Task: estimate the DFT (PBEsol) result for Pb3S2Se (Cmcm, No. 63).
Answer: calculated band-gap energy 0.17 eV

Experiment gives unstrained Bi2O3 (β, tetragonal, P-421c) a band gap of 2.58 eV.
Task: estimate the HSE06 hybrid DFT result for HP-bismuth(III) oxide (+1.6% biaxial strain in the (10-10) plane).
Answer: calculated direct band gap 2.780 eV, elastic strain energy 1.754 meV/atom and half-trace of the in-plane stress tensor (compression negative) 1.060 GPa

Task: estimate the DFT (PBEsol) result for Ag2GaAl2 (P-3m1).
Answer: calculated band-gap energy 0.00 eV

Task: estimate the DFT-LDA result for SnTiO3 (P21/m, No. 11) (remark: doubtful: it includes the strain energy of another functional's geometry).
Answer: formation energy per atom -2.59 eV atom⁻¹

Task: estimate the r2SCAN meta-GGA result for AgSb (I41/amd, No. 141).
Answer: volume per atom 22.6 A^3/atom

Q: What does DFT (PBEsol) give for Ti2IrCu5 (C222, No. 21) (remark: without LO-TO splitting)?
A: The highest phonon wavenumber at q = 0 (without LO–TO splitting) is 278 cm⁻¹.

Q: What does r2SCAN meta-GGA give for Pt8NiPd (P4/m, No. 83) (+1.6% biaxial strain in the (001) plane)?
A: The out-of-plane strain normal to (001) is -2.148 %.

Task: estimate the BEEF-vdW result for RhPt4Au4 (I4/mmm, No. 139).
Answer: volume per atom 16.9 A^3/atom

Task: estimate the MS0 result for chalcopyrite magnesium silicon nitride.
Answer: volume per atom 10.5 A^3/atom

Task: estimate the DFT (PBEsol) result for ordered Ta0.5Nb0.5Co3 (Fm-3m, No. 225) (+3% biaxial strain in the (110) plane, other dimensions held).
Answer: bulk resistivity at room temperature 15.1 micro-ohm cm

Q: What does r²SCAN+SOC give for ordered Ba0.5Ca0.5InAs0.5P0.5 (C2/m, No. 12)?
A: The calculated band-gap energy is 0.48 eV.

Task: estimate the GAM result for Ta2GaC (R-3m, No. 166).
Answer: mean density of states in a window of roughly ±0.2 eV centred on EF 0.568 states/eV per atom, avg. Fermi velocity vF 4.344 10⁵ m/s, isotropically averaged Drude plasma energy 5.204 eV, basal-plane Drude plasma energy ħω_p 5.271 eV, Drude plasma frequency for light polarized along c 5.068 eV and bulk resistivity × MFP, directional mean 9.767 10⁻¹⁶ Ω m²